Simulation summary

monoclinic LaPt$_2$PdSi$_2$ in C2/m, #12, Ir$_{\mathrm{Pt}}$ center, 1-in-8 replacement | PET-MAD-S 1.6 (machine-learned potential) | substitution energy 0.26 eV
monoclinic CrClBr$_2$ in C2/m, #12, nanosheet, 2-layer slab | DFT-HSE06 | computed band gap 3.12 eV
orthorhombic AgAl$_3$ (100) in Pmmn, #59, film 5.8 angstroms in thickness | DFT-PBEsol | surface energy 1.04 J/m2
trigonal ZrNb$_2$MoS$_8$ in P3m1, #156, Ta$_{\mathrm{Nb}}$ center (site 1 of 2), 1-in-6 replacement | rVV10 (remark: doubtful) | net spin moment of the cell 2.741 μB
tetragonal TaMo$_2$ in I4/mmm, #139, V$_{\mathrm{Ta}}$ (q = 0) center, Ta-rich environment, 27 atoms per supercell | DFT-HSE06 (remark: doubtful: it includes the strain energy of another functional's geometry) | formation energy 5.72 eV
orthorhombic Y$_3$Sn$_7$ in Cmmm, #65 | DFT-r2SCAN | formation energy -0.57 eV/atom
tetragonal RuPtNi$_2$ in I$\bar{4}$m2, #119 | DFT-PBEsol | elastic constant C13 215.6 GPa | elastic constant C33 425.3 GPa | elastic constant C44 159.7 GPa | Poisson's ratio (Hill average) 0.308 | longitudinal speed of sound in a polycrystal 5.630 km/s | transverse speed of sound in a polycrystal 2.967 km/s
HfTe, thin (11$\bar{2}$0)-oriented layer, thickness ≈ 7 Å, Se substituted for the outermost Te | DFT-r2SCAN (remark: doubtful: the gap is so narrow that the bands may be crossed or inverted) | computed band gap 0.13 eV
tetragonal Sc$_5$ZrAu$_4$ in P4/mmm, #123 | DFT-PBEsol | lowest optical phonon at the zone centre (negative if imaginary) 41.91 cm⁻¹
tetragonal V$_4$WIr$_5$ (101) in P4/mmm, #123, film 10.8 angstroms in thickness | DFT-r2SCAN | work function 4.43 eV
ZnVO3 in Cmcm, (010) surface, 5.1 Å film | HSEsol | net magnetic moment 0.20 μB/atom
tetragonal FeCo$_4$Al$_5$ (110) in P4/mmm, #123, film 8.0 angstroms in thickness | DFT-r2SCAN (remark: doubtful) | surface energy 2.20 J/m2
orthorhombic MgVO$_3$ in Cmcm, #63 | DFT (LDA) | net magnetic moment 0.20 μB/atom
monoclinic MnPt$_5$ in C2/m, #12 | DFT-HSE06 (remark: not the ground state) | computed band gap 0.00 eV
tetragonal In$_5$P$_2$As$_3$ (100) in I$\bar{4}$m2, #119, film 8.5 angstroms in thickness | DFT-r2SCAN | electron affinity 3.94 eV
Ba2GeO4 in I4/mmm, (001) surface, 6.5 Å film | DFT-HSE06 | mean distance to the nearest neighbour 2.138 Å | distance between the film's outermost nuclei 3.716 Å | shortest distance between two atoms 1.847 Å
In$_4$Se$_3$S, Ga$_{\mathrm{In}}$ center (site 1 of 4) in a sheet, 12.5% Ga-doped | r2SCAN+D4 | electron affinity 4.24 eV
tetragonal Hf$_8$Ti$_4$Os$_3$Ru in I4/mmm, #139 | BEEF-vdW | volume 18.6 Å³/atom
Y3Ni2CuAl3 in P-62m, (10-10) surface, 6.0 Å film | DFT-r2SCAN | surface energy 1.57 J/m2
orthorhombic LaMn$_2$B$_2$ in Fmmm, #69 | PBEsol+DMFT | largest lasting moment of a d shell in the paramagnet 0.930 μB | largest instantaneous moment of a d shell 2.129 μB | mass enhancement of the quasiparticles 1.964
orthorhombic SrPb$_2$F$_6$ in Immm, #71 | DFT-HSE06 | computed band gap 5.87 eV
tetragonal Ag$_2$In$_2$Sn (101) in P4/mbm, #127, film 9.1 angstroms in thickness | PBEsol+D3(BJ) (remark: doubtful: it includes the strain energy of another functional's geometry) | surface energy 0.95 J/m2
orthorhombic La$_3$Y$_2$Au$_3$ (001) in Immm, #71, film 10.9 angstroms in thickness | DFT-HSE06 | work function 2.93 eV
tetragonal FeGa$_3$ in P4$_2$/mnm, #136, Na$_{\mathrm{Fe}}$ center, 1-in-8 replacement | DFT-r2SCAN (remark: doubtful) | substitution energy 3.65 eV
monoclinic CsRbO$_2$Cl in Cm, #8 | DFT-HSE06 | density of states within about 0.2 eV of the Fermi level 0.947 states/eV per atom
orthorhombic MgScInS$_4$ in Imma, #74, Cr$_{\mathrm{Sc}}$ center, 1-in-4 replacement | optB88-vdW+U | net spin moment of the cell 2.999 μB | largest spin moment on one atom 3.206 μB
tetragonal Zr$_3$Fe in P4/mmm, #123 | TM | net magnetic moment 0.18 μB/atom
monoclinic Ti$_{10}$FeSb$_5$ in C2, #5, V$_{\mathrm{Sb}}$ (q = 0) center (next to 2 Fe and 8 Ti), 32-site supercell | DFT-PBEsol | density of states within about 0.4 eV of the Fermi level 1.051 states/eV per atom | largest spin moment on one atom 0.000 μB
monoclinic CaAl$_2$SiO$_6$ in Cc, #9, Zn$_{\mathrm{Al}}$ center (4-fold site), 1-in-8 replacement | DFT-HSE06 | computed widest gap near the Fermi level 4.156 eV | computed gap between filled and empty levels 1.873 eV | net spin moment of the cell 1 μB | largest spin moment on one atom 0.718 μB
Ti2IrRh in Cmcm | DFT-r2SCAN | volume 15.3 Å³/atom
HfAu2Al in Fm-3m, Pt substituting for Au, 1 in 16 | DFT-r2SCAN | lattice constant a 6.563 Å | mean distance from the doped site to its 8 nearest neighbours 2.782 Å | change in volume per atom -0.417 %
orthorhombic Ga$_2$BiSbO$_8$ (010) in Cmmm, #65, film 10.0 angstroms in thickness | DFT-PBEsol | electron affinity 7.12 eV